Relaxed structures from a DFT study of C on O's site next to La on Hf's site in HfO2 (Pca21)

They can include metastable forms and reference structures, such as a clean host or a free molecule. Learned potentials proposed many of the starting structures, and made any amorphous part.

A periodic cell (CHf47LaO95, charge +1), relaxed in HSE06:
144
Lattice="-5.245 -10.0681 5.0615 -5.245 5.0341 -10.1229 5.245 -5.0341 -10.1229" pbc="T T T"
La -0.009 -1.142 -17.476
O -1.385 -4.808 -16.451
O -1.582 0.265 -16.251
O -0.804 -2.187 -15.544
Hf -2.445 -6.173 -15.21
Hf 0.181 -3.867 -15.131
Hf -2.554 -1.21 -15.096
O -3.857 -5.232 -13.934
O -1.217 -4.83 -13.898
O -3.902 -0.184 -13.878
O -1.312 0.086 -13.75
O -1.897 -7.159 -13.384
O -4.572 -2.892 -13.365
O -4.494 -7.885 -13.311
O 0.733 -2.854 -13.332
O -2.044 -2.194 -13.204
Hf -2.629 -8.851 -12.701
Hf -5.438 -6.196 -12.705
Hf -0.139 -6.19 -12.638
Hf -2.833 -3.928 -12.612
Hf 2.483 -3.864 -12.613
Hf -0.29 -1.314 -12.556
Hf -2.844 1.156 -12.601
O -1.272 -9.884 -11.439
O -4.005 -5.331 -11.371
O 1.228 -5.229 -11.368
O -1.395 -4.865 -11.368
O 3.855 -4.849 -11.371
O -4.031 -0.211 -11.368
O -1.43 0.169 -11.312
O -0.763 -7.244 -10.874
O -6.005 -7.097 -10.915
O -3.328 2.196 -10.877
O -3.343 -2.939 -10.788
O 1.908 -2.869 -10.826
O -5.931 -2.17 -10.812
O -0.718 -2.201 -10.777
C -3.822 -9.583 -10.689
O -3.322 -8.192 -10.707
Hf -2.254 -11.28 -10.158
Hf 0.224 -8.897 -10.137
Hf -2.43 -6.215 -10.088
Hf 2.829 -6.209 -10.066
Hf -5.094 -3.884 -10.111
Hf 0.188 -3.901 -10.09
Hf -2.492 -1.211 -10.094
Hf -5.082 1.16 -10.118
Hf -5.547 -8.657 -9.821
O -3.79 -10.06 -9.275
O -1.181 -9.886 -8.868
O -6.499 -4.869 -8.856
O -1.251 -4.887 -8.875
O 3.953 -4.732 -8.851
O -6.457 0.161 -8.864
O -3.861 -5.257 -8.847
O 1.376 -5.245 -8.829
O -3.843 -0.287 -8.84
O -1.23 0.188 -8.843
O -7.061 -7.352 -8.486
O -4.45 2.05 -8.419
O -1.917 -12.224 -8.31
O 0.676 -7.909 -8.313
O 3.295 -7.255 -8.347
O -1.924 -7.205 -8.308
O -4.577 -2.912 -8.275
O 0.685 -2.883 -8.302
O -7.162 -2.173 -8.287
O -1.925 -2.19 -8.293
O -4.54 -7.879 -8.183
Hf -0.139 -11.241 -7.579
Hf -2.757 -8.877 -7.6
Hf 2.451 -8.893 -7.61
Hf -5.426 -6.157 -7.552
Hf -0.16 -6.214 -7.566
Hf -2.809 -3.867 -7.587
Hf 2.437 -3.855 -7.571
Hf -8.055 -3.839 -7.567
Hf -5.404 -1.171 -7.586
Hf -0.188 -1.186 -7.603
Hf -2.785 1.158 -7.624
O -4.03 -10.277 -6.514
O 1.225 -10.26 -6.328
O -1.4 -9.883 -6.349
O -9.281 -5.212 -6.29
O -4.032 -5.225 -6.314
O 1.158 -5.207 -6.298
O -6.658 -4.842 -6.327
O -1.43 -4.847 -6.333
O -3.999 -0.149 -6.313
O -1.397 0.211 -6.303
O -3.432 2.354 -5.898
O -0.694 -12.238 -5.767
O -3.305 -7.938 -5.774
O 1.876 -7.895 -5.805
O -5.962 -7.207 -5.79
O -0.72 -7.208 -5.775
O -8.569 -2.831 -5.778
O -3.321 -2.847 -5.789
O 1.872 -2.807 -5.784
O -0.718 -2.152 -5.787
O -5.942 -2.14 -5.763
Hf -2.452 -11.251 -5.084
Hf -5.081 -8.922 -5.113
Hf 0.162 -8.894 -5.069
Hf -2.452 -6.214 -5.058
Hf -5.046 -3.821 -5.065
Hf -2.439 -1.161 -5.054
Hf 0.179 -13.911 -5
Hf -7.686 -6.21 -5.043
Hf 0.15 -3.833 -5.049
O -3.873 -10.278 -3.879
O -1.25 -9.864 -3.833
O -3.817 -5.206 -3.801
O -8.927 -5.094 -3.782
O -6.39 -4.83 -3.815
O -1.227 -4.844 -3.8
O -3.823 -0.165 -3.775
O -1.211 0.202 -3.781
O -1.942 -12.205 -3.254
O -4.53 -7.912 -3.309
O -4.528 -2.844 -3.254
O -1.902 -2.166 -3.261
O -7.14 -7.176 -3.237
O -1.929 -7.194 -3.239
O 0.717 -2.848 -3.237
Hf -2.803 -8.894 -2.577
Hf -5.342 -6.207 -2.576
Hf -0.19 -6.22 -2.519
Hf -2.769 -3.854 -2.525
Hf -0.174 -1.167 -2.5
O -4.024 -10.254 -1.31
O -1.394 -9.819 -1.297
O -3.976 -5.246 -1.273
O -1.406 -4.86 -1.273
O -5.881 -7.242 -0.76
O -3.31 -7.925 -0.73
O -3.34 -2.842 -0.734
O -0.713 -2.187 -0.727
Hf -2.494 -11.175 -0.049
Hf -5.052 -8.925 0.001
Hf -2.439 -6.23 0
O -3.841 -10.266 1.276
O -3.83 -5.231 1.257
O -4.54 -7.896 1.802

A periodic cell (CHf47LaO95, net moment 1 μB), relaxed in HSE06:
144
Lattice="-5.245 -10.0681 5.0615 -5.245 5.0341 -10.1229 5.245 -5.0341 -10.1229" pbc="T T T"
La 0.009 -1.125 -17.509
O -1.389 -4.809 -16.46
O -1.571 0.247 -16.263
O -0.795 -2.18 -15.558
Hf -2.45 -6.164 -15.21
Hf 0.181 -3.853 -15.131
Hf -2.538 -1.208 -15.095
O -3.841 -5.194 -13.936
O -1.212 -4.798 -13.91
O -3.901 -0.18 -13.889
O -1.316 0.118 -13.774
O -4.472 -7.836 -13.418
O -1.888 -7.092 -13.397
O -4.55 -2.865 -13.372
O 0.719 -2.904 -13.305
O -1.993 -2.157 -13.199
Hf -2.595 -8.869 -12.827
Hf -5.415 -6.213 -12.688
Hf -0.143 -6.172 -12.651
Hf -2.803 -3.886 -12.623
Hf 2.479 -3.867 -12.61
Hf -0.175 -1.226 -12.608
Hf -2.828 1.155 -12.618
O -1.332 -9.873 -11.428
O -3.997 -5.312 -11.377
O 1.23 -5.226 -11.367
O -1.388 -4.853 -11.374
O 3.858 -4.862 -11.383
O -4.022 -0.214 -11.378
O -1.404 0.194 -11.327
C -3.881 -9.412 -11.17
O -0.766 -7.237 -10.879
O -5.96 -7.133 -10.872
O -3.327 2.185 -10.881
O -3.373 -8.157 -10.78
O -3.333 -2.927 -10.788
O 1.932 -2.876 -10.812
O -5.939 -2.176 -10.823
O -0.682 -2.181 -10.785
Hf -2.393 -11.196 -10.08
Hf 0.196 -8.894 -10.135
Hf -2.423 -6.209 -10.098
Hf 2.824 -6.208 -10.072
Hf -5.085 -3.882 -10.116
Hf 0.19 -3.874 -10.099
Hf -2.448 -1.208 -10.12
Hf -5.075 1.155 -10.127
Hf -5.409 -8.739 -9.836
O -1.216 -9.871 -8.86
O -3.857 -5.254 -8.854
O -6.49 -4.855 -8.858
O -1.252 -4.889 -8.883
O 3.955 -4.722 -8.87
O -3.828 -0.294 -8.852
O -6.457 0.165 -8.87
O -3.886 -10.282 -8.807
O 1.374 -5.251 -8.831
O -1.225 0.181 -8.832
O -7.081 -7.309 -8.429
O 3.29 -7.252 -8.353
O -4.461 2.033 -8.42
O -1.916 -12.241 -8.318
O 0.67 -7.913 -8.315
O -1.938 -7.232 -8.329
O -4.573 -2.91 -8.276
O 0.694 -2.881 -8.297
O -7.158 -2.164 -8.298
O -1.909 -2.193 -8.301
O -4.536 -7.874 -8.174
Hf -0.162 -11.24 -7.581
Hf -2.808 -8.919 -7.564
Hf 2.446 -8.887 -7.61
Hf -5.427 -6.159 -7.563
Hf -0.177 -6.223 -7.575
Hf -2.803 -3.864 -7.598
Hf 2.444 -3.873 -7.568
Hf -8.05 -3.843 -7.587
Hf -5.399 -1.167 -7.592
Hf -0.17 -1.183 -7.584
Hf -2.791 1.158 -7.626
O -4.032 -10.277 -6.297
O 1.212 -10.257 -6.332
O -1.408 -9.89 -6.329
O -9.274 -5.214 -6.337
O -4.025 -5.22 -6.319
O 1.155 -5.214 -6.306
O -6.65 -4.833 -6.336
O -1.43 -4.844 -6.338
O -4 -0.137 -6.316
O -1.404 0.219 -6.302
O -3.449 2.39 -5.904
O -0.707 -12.237 -5.785
O 1.881 -7.895 -5.806
O -5.945 -7.2 -5.789
O -0.722 -7.207 -5.776
O -8.554 -2.831 -5.799
O -3.316 -2.843 -5.796
O 1.876 -2.817 -5.781
O -0.715 -2.152 -5.78
O -5.933 -2.137 -5.77
O -3.317 -7.922 -5.738
Hf -5.083 -8.906 -5.055
Hf 0.163 -8.895 -5.063
Hf -7.677 -6.226 -5.082
Hf -2.456 -6.21 -5.053
Hf -5.034 -3.822 -5.077
Hf 0.153 -3.843 -5.055
Hf -2.437 -1.158 -5.056
Hf 0.179 -13.91 -5.041
Hf -2.457 -11.246 -5.04
O -8.934 -5.104 -3.878
O -3.852 -10.267 -3.786
O -1.227 -9.871 -3.809
O -3.818 -5.209 -3.793
O -6.372 -4.857 -3.836
O -1.227 -4.841 -3.801
O -3.82 -0.18 -3.782
O -1.212 0.196 -3.785
O -7.152 -7.185 -3.26
O -4.541 -2.847 -3.256
O -1.911 -2.171 -3.264
O -1.933 -12.209 -3.215
O -4.543 -7.909 -3.244
O -1.925 -7.199 -3.237
O 0.716 -2.852 -3.246
Hf -2.795 -8.893 -2.536
Hf -5.381 -6.218 -2.528
Hf -0.189 -6.213 -2.524
Hf -2.784 -3.852 -2.525
Hf -0.17 -1.172 -2.517
O -4.032 -10.243 -1.27
O -1.394 -9.839 -1.276
O -4.001 -5.233 -1.265
O -1.413 -4.859 -1.275
O -3.331 -7.9 -0.716
O -5.958 -7.201 -0.706
O -3.351 -2.844 -0.732
O -0.71 -2.192 -0.732
Hf -2.478 -11.205 -0.029
Hf -5.076 -8.891 0.005
Hf -2.442 -6.216 0.006
O -3.839 -10.258 1.265
O -3.843 -5.227 1.256
O -4.544 -7.892 1.812

A periodic cell (CHf47LaO95, charge -1), relaxed in HSE06:
144
Lattice="-5.245 -10.0681 5.0615 -5.245 5.0341 -10.1229 5.245 -5.0341 -10.1229" pbc="T T T"
La 0.031 -1.123 -17.507
O -1.394 -4.817 -16.456
O -1.564 0.239 -16.276
O -0.791 -2.184 -15.549
Hf -2.456 -6.174 -15.197
Hf 0.188 -3.854 -15.127
Hf -2.526 -1.205 -15.093
O -3.838 -5.178 -13.937
O -1.212 -4.796 -13.907
O -3.892 -0.176 -13.89
O -1.292 0.139 -13.793
O -4.478 -7.799 -13.465
O -1.9 -7.083 -13.37
O -4.549 -2.861 -13.369
O 0.704 -2.914 -13.289
O -1.995 -2.145 -13.194
Hf -2.66 -8.872 -12.802
Hf -5.416 -6.209 -12.686
Hf -0.149 -6.176 -12.645
Hf -2.794 -3.885 -12.619
Hf 2.477 -3.851 -12.612
Hf -0.17 -1.212 -12.604
Hf -2.81 1.162 -12.626
O -1.267 -9.838 -11.442
O -4.004 -5.308 -11.381
O 1.228 -5.226 -11.364
O -1.401 -4.866 -11.369
O 3.859 -4.862 -11.391
O -4.015 -0.215 -11.38
O -1.403 0.194 -11.329
C -3.838 -9.59 -11.197
O -5.945 -7.143 -10.863
O -3.321 2.182 -10.879
O -0.729 -7.216 -10.847
O -3.332 -2.924 -10.787
O 1.928 -2.878 -10.8
O -5.936 -2.178 -10.828
O -0.684 -2.186 -10.778
O -3.301 -8.202 -10.732
Hf -2.432 -11.129 -10.12
Hf 0.205 -8.904 -10.141
Hf -2.438 -6.274 -10.101
Hf 2.827 -6.208 -10.076
Hf -5.079 -3.887 -10.119
Hf 0.178 -3.887 -10.098
Hf -2.446 -1.208 -10.119
Hf -5.066 1.156 -10.132
Hf -5.325 -8.797 -9.93
O -1.223 -9.864 -8.865
O -3.855 -5.258 -8.863
O -1.252 -4.898 -8.879
O -6.484 -4.849 -8.864
O 3.95 -4.714 -8.879
O -3.826 -0.301 -8.85
O -6.453 0.162 -8.871
O 1.375 -5.255 -8.831
O -1.224 0.178 -8.829
O -3.877 -10.309 -8.727
O -7.118 -7.262 -8.384
O 3.286 -7.256 -8.359
O -4.456 2.022 -8.421
O -1.926 -12.237 -8.296
O 0.668 -7.919 -8.305
O -1.94 -7.221 -8.294
O -4.571 -2.913 -8.276
O 0.691 -2.888 -8.291
O -7.155 -2.166 -8.302
O -1.91 -2.197 -8.297
O -4.538 -7.874 -8.213
Hf -0.186 -11.242 -7.59
Hf -2.821 -8.92 -7.561
Hf 2.445 -8.889 -7.607
Hf -5.425 -6.175 -7.579
Hf -0.176 -6.225 -7.577
Hf -2.802 -3.875 -7.604
Hf 2.447 -3.876 -7.573
Hf -8.05 -3.845 -7.598
Hf -5.4 -1.171 -7.589
Hf -0.169 -1.187 -7.579
Hf -2.792 1.162 -7.616
O -9.271 -5.214 -6.354
O -4.041 -10.271 -6.258
O 1.205 -10.259 -6.332
O -1.413 -9.884 -6.326
O -4.025 -5.224 -6.325
O 1.16 -5.214 -6.307
O -6.647 -4.83 -6.345
O -1.427 -4.841 -6.334
O -4.004 -0.151 -6.316
O -1.406 0.208 -6.304
O -3.436 2.356 -5.888
O -0.716 -12.233 -5.785
O 1.885 -7.893 -5.803
O -5.938 -7.2 -5.79
O -0.717 -7.201 -5.764
O -8.554 -2.831 -5.815
O -3.317 -2.85 -5.795
O 1.882 -2.821 -5.777
O -0.712 -2.155 -5.775
O -5.935 -2.14 -5.762
O -3.323 -7.915 -5.736
Hf 0.175 -13.91 -5.056
Hf 0.166 -8.896 -5.065
Hf -7.674 -6.216 -5.091
Hf -2.455 -6.209 -5.056
Hf -5.043 -3.831 -5.076
Hf 0.157 -3.846 -5.056
Hf -2.443 -1.163 -5.057
Hf -2.462 -11.245 -5.037
Hf -5.085 -8.899 -5.04
O -8.95 -5.102 -3.906
O -3.849 -10.267 -3.769
O -1.226 -9.868 -3.806
O -3.821 -5.207 -3.799
O -6.391 -4.856 -3.842
O -1.225 -4.842 -3.801
O -3.819 -0.182 -3.781
O -1.213 0.197 -3.791
O -7.155 -7.185 -3.265
O -4.541 -2.85 -3.253
O -1.911 -2.172 -3.265
O -1.94 -12.204 -3.205
O -4.541 -7.907 -3.236
O -1.928 -7.195 -3.233
O 0.711 -2.857 -3.245
Hf -2.797 -8.891 -2.526
Hf -5.389 -6.203 -2.529
Hf -0.182 -6.211 -2.525
Hf -2.781 -3.854 -2.528
Hf -0.168 -1.169 -2.527
O -4.037 -10.241 -1.265
O -1.398 -9.845 -1.273
O -3.973 -5.246 -1.271
O -1.4 -4.854 -1.277
O -3.327 -7.903 -0.707
O -5.968 -7.192 -0.724
O -3.339 -2.85 -0.735
O -0.702 -2.187 -0.733
Hf -2.473 -11.213 -0.021
Hf -5.089 -8.875 0
Hf -2.435 -6.213 0.002
O -3.842 -10.254 1.256
O -3.842 -5.229 1.253
O -4.548 -7.889 1.808

A periodic cell (CHf47LaO95, charge +1), relaxed in DD-r2SCAN (21.2% exact exchange):
144
Lattice="-5.2256 -10.0338 5.043 -5.2256 5.0169 -10.086 5.2256 -5.0169 -10.086" pbc="T T T"
La -0.003 -1.137 -17.416
O -1.366 -4.777 -16.395
O -1.567 0.279 -16.198
O -0.785 -2.161 -15.461
Hf -2.431 -6.143 -15.159
Hf 0.186 -3.852 -15.08
Hf -2.542 -1.194 -15.045
O -3.843 -5.213 -13.888
O -1.215 -4.803 -13.851
O -3.89 -0.18 -13.833
O -1.311 0.101 -13.711
O -1.893 -7.123 -13.329
O -4.556 -2.884 -13.307
O 0.732 -2.854 -13.272
O -4.479 -7.86 -13.245
O -2.04 -2.168 -13.142
Hf -2.615 -8.81 -12.65
Hf -5.414 -6.164 -12.663
Hf -0.133 -6.162 -12.597
Hf -2.814 -3.908 -12.57
Hf 2.479 -3.851 -12.568
Hf -2.828 1.158 -12.559
Hf -0.275 -1.292 -12.532
O -1.264 -9.846 -11.397
O -3.978 -5.313 -11.336
O 1.234 -5.213 -11.33
O -1.378 -4.84 -11.331
O 3.855 -4.822 -11.332
O -4.002 -0.212 -11.334
O -1.407 0.183 -11.283
O -5.972 -7.053 -10.868
O -0.76 -7.216 -10.833
O 1.917 -2.866 -10.775
O -5.897 -2.15 -10.763
O -3.304 2.187 -10.827
O -3.318 -2.933 -10.738
O -0.697 -2.178 -10.742
C -3.808 -9.572 -10.633
O -3.313 -8.173 -10.643
Hf -2.243 -11.243 -10.115
Hf 0.224 -8.865 -10.103
Hf -2.42 -6.187 -10.054
Hf -5.072 -3.867 -10.077
Hf 0.189 -3.879 -10.06
Hf -2.472 -1.201 -10.07
Hf -5.059 1.156 -10.087
Hf 2.821 -6.18 -10.033
Hf -5.518 -8.616 -9.793
O -3.786 -10.048 -9.215
O -1.181 -9.843 -8.839
O -3.852 -5.242 -8.819
O 1.368 -5.227 -8.803
O -1.249 -4.86 -8.848
O -6.479 -4.839 -8.826
O 3.937 -4.705 -8.825
O -3.829 -0.29 -8.819
O -6.437 0.171 -8.836
O -1.227 0.196 -8.819
O -7.034 -7.312 -8.447
O -4.44 2.031 -8.38
O -1.909 -12.173 -8.266
O 0.67 -7.885 -8.275
O -1.919 -7.167 -8.269
O 3.275 -7.216 -8.308
O 0.679 -2.875 -8.266
O -1.918 -2.171 -8.261
O -4.563 -2.906 -8.234
O -7.138 -2.152 -8.247
O -4.526 -7.859 -8.138
Hf -0.132 -11.196 -7.552
Hf 2.447 -8.86 -7.586
Hf -2.74 -8.845 -7.576
Hf -2.792 -3.85 -7.565
Hf -5.378 -1.161 -7.563
Hf -0.182 -1.174 -7.581
Hf -2.769 1.151 -7.603
Hf -0.154 -6.185 -7.542
Hf -5.403 -6.13 -7.527
Hf -8.02 -3.823 -7.542
Hf 2.432 -3.836 -7.548
O -3.998 -10.248 -6.486
O 1.234 -10.224 -6.31
O -1.38 -9.838 -6.33
O -9.233 -5.195 -6.269
O -4.004 -5.209 -6.295
O 1.165 -5.188 -6.279
O -6.621 -4.813 -6.306
O -1.412 -4.819 -6.315
O -3.972 -0.152 -6.296
O -1.381 0.22 -6.287
O -3.41 2.339 -5.869
O 1.883 -7.869 -5.775
O -5.928 -7.167 -5.757
O -3.297 -2.84 -5.761
O 1.875 -2.796 -5.755
O -0.705 -2.132 -5.76
O -0.678 -12.181 -5.732
O -3.28 -7.914 -5.742
O -0.705 -7.17 -5.744
O -8.527 -2.822 -5.748
O -5.908 -2.119 -5.733
Hf -2.441 -11.204 -5.07
Hf -5.057 -8.887 -5.099
Hf 0.166 -8.86 -5.054
Hf -5.024 -3.806 -5.051
Hf 0.183 -13.859 -4.983
Hf -7.653 -6.18 -5.025
Hf -2.44 -6.185 -5.044
Hf 0.152 -3.817 -5.035
Hf -2.426 -1.152 -5.04
O -3.861 -10.244 -3.866
O -1.249 -9.818 -3.824
O -3.805 -5.188 -3.792
O -8.89 -5.068 -3.769
O -6.368 -4.802 -3.802
O -1.225 -4.816 -3.791
O -3.812 -0.168 -3.767
O -1.209 0.211 -3.772
O -4.517 -7.887 -3.287
O -1.938 -12.15 -3.232
O -1.925 -7.156 -3.218
O -7.12 -7.141 -3.215
O -4.514 -2.837 -3.235
O 0.712 -2.839 -3.217
O -1.897 -2.147 -3.24
Hf -2.789 -8.859 -2.571
Hf -5.321 -6.18 -2.569
Hf -0.184 -6.192 -2.514
Hf -2.755 -3.837 -2.52
Hf -0.168 -1.156 -2.493
O -4 -10.217 -1.308
O -1.378 -9.772 -1.297
O -3.954 -5.227 -1.272
O -1.39 -4.833 -1.273
O -3.287 -7.9 -0.716
O -5.848 -7.207 -0.748
O -3.32 -2.834 -0.724
O -0.7 -2.169 -0.714
Hf -2.482 -11.128 -0.051
Hf -5.029 -8.893 -0.002
Hf -2.427 -6.202 -0.003
O -3.82 -5.215 1.248
O -3.829 -10.232 1.27
O -4.525 -7.872 1.805

A periodic cell (CHf47LaO95, net moment 1 μB), relaxed in DD-r2SCAN (21.2% exact exchange):
144
Lattice="-5.2256 -10.0338 5.043 -5.2256 5.0169 -10.086 5.2256 -5.0169 -10.086" pbc="T T T"
La 0.011 -1.126 -17.452
O -1.373 -4.783 -16.405
O -1.56 0.254 -16.209
O -0.781 -2.16 -15.481
Hf -2.438 -6.139 -15.16
Hf 0.182 -3.841 -15.081
Hf -2.53 -1.199 -15.045
O -3.832 -5.181 -13.893
O -1.214 -4.774 -13.865
O -3.892 -0.181 -13.844
O -1.317 0.124 -13.731
O -4.459 -7.814 -13.364
O -1.886 -7.057 -13.342
O -4.539 -2.862 -13.317
O 0.713 -2.903 -13.247
O -1.995 -2.14 -13.139
Hf -2.583 -8.832 -12.786
Hf -5.393 -6.188 -12.647
Hf -0.139 -6.147 -12.611
Hf -2.791 -3.874 -12.582
Hf 2.473 -3.855 -12.569
Hf -0.174 -1.22 -12.572
Hf -2.816 1.152 -12.576
O -1.32 -9.833 -11.394
O -3.976 -5.295 -11.344
O 1.235 -5.214 -11.332
O -1.376 -4.832 -11.339
O 3.854 -4.838 -11.347
O -3.999 -0.219 -11.344
O -1.39 0.199 -11.295
C -3.86 -9.376 -11.131
O -0.754 -7.206 -10.834
O -5.931 -7.1 -10.827
O 1.934 -2.874 -10.765
O -5.909 -2.16 -10.777
O -3.307 2.17 -10.832
O -3.351 -8.121 -10.732
O -3.313 -2.925 -10.739
O -0.67 -2.166 -10.74
Hf 0.196 -8.864 -10.103
Hf -2.418 -6.191 -10.07
Hf -5.067 -3.869 -10.084
Hf 0.189 -3.863 -10.068
Hf -2.437 -1.202 -10.092
Hf -5.056 1.147 -10.098
Hf -2.383 -11.155 -10.048
Hf 2.814 -6.183 -10.042
Hf -5.386 -8.708 -9.805
O -1.252 -4.866 -8.856
O -3.877 -10.251 -8.785
O -1.218 -9.83 -8.834
O -3.85 -5.243 -8.83
O 1.364 -5.237 -8.806
O -6.472 -4.831 -8.832
O 3.936 -4.699 -8.845
O -3.819 -0.301 -8.829
O -6.441 0.17 -8.844
O -1.226 0.186 -8.809
O -7.059 -7.275 -8.392
O -4.455 2.01 -8.382
O -1.914 -12.191 -8.283
O 0.662 -7.894 -8.278
O -1.936 -7.199 -8.291
O 3.269 -7.218 -8.317
O 0.686 -2.878 -8.261
O -1.908 -2.178 -8.265
O -7.136 -2.149 -8.261
O -4.562 -2.908 -8.237
O -4.525 -7.856 -8.133
Hf -0.159 -11.198 -7.559
Hf 2.439 -8.859 -7.588
Hf -0.175 -6.199 -7.553
Hf -2.789 -3.853 -7.578
Hf -8.017 -3.83 -7.565
Hf -5.377 -1.161 -7.57
Hf -0.168 -1.177 -7.563
Hf -2.777 1.15 -7.605
Hf -2.794 -8.891 -7.543
Hf -5.405 -6.136 -7.541
Hf 2.436 -3.859 -7.545
O -4.008 -10.248 -6.282
O 1.217 -10.227 -6.317
O -1.393 -9.85 -6.313
O -9.229 -5.202 -6.32
O -4 -5.208 -6.303
O 1.159 -5.201 -6.289
O -6.615 -4.808 -6.319
O -1.415 -4.821 -6.32
O -3.975 -0.143 -6.3
O -1.391 0.225 -6.287
O -3.432 2.376 -5.88
O -0.697 -12.187 -5.758
O 1.884 -7.875 -5.778
O -5.914 -7.167 -5.76
O -8.513 -2.826 -5.772
O -3.295 -2.841 -5.77
O 1.874 -2.812 -5.754
O -0.704 -2.136 -5.753
O -3.295 -7.902 -5.71
O -0.711 -7.175 -5.748
O -5.902 -2.12 -5.742
Hf 0.163 -8.866 -5.051
Hf -7.647 -6.2 -5.069
Hf -5.014 -3.812 -5.066
Hf 0.181 -13.863 -5.029
Hf -2.448 -11.205 -5.028
Hf -5.062 -8.877 -5.045
Hf -2.446 -6.186 -5.041
Hf 0.152 -3.831 -5.043
Hf -2.428 -1.152 -5.045
O -8.901 -5.084 -3.869
O -3.843 -10.237 -3.78
O -1.229 -9.831 -3.801
O -3.81 -5.196 -3.786
O -6.351 -4.836 -3.83
O -1.228 -4.818 -3.793
O -3.811 -0.183 -3.776
O -1.213 0.202 -3.778
O -1.931 -12.16 -3.196
O -4.533 -7.889 -3.227
O -7.134 -7.153 -3.241
O -1.925 -7.166 -3.219
O -4.529 -2.844 -3.239
O 0.707 -2.848 -3.227
O -1.909 -2.155 -3.246
Hf -2.784 -8.864 -2.533
Hf -5.359 -6.194 -2.526
Hf -0.187 -6.19 -2.52
Hf -2.772 -3.839 -2.522
Hf -0.167 -1.165 -2.514
O -4.01 -10.212 -1.273
O -1.382 -9.799 -1.278
O -3.979 -5.22 -1.268
O -1.4 -4.836 -1.277
O -3.311 -7.88 -0.707
O -5.929 -7.168 -0.697
O -3.33 -2.841 -0.723
O -0.699 -2.176 -0.722
Hf -2.468 -11.163 -0.035
Hf -5.056 -8.862 0
Hf -2.433 -6.193 0
O -3.836 -5.216 1.245
O -3.831 -10.228 1.253
O -4.532 -7.872 1.812
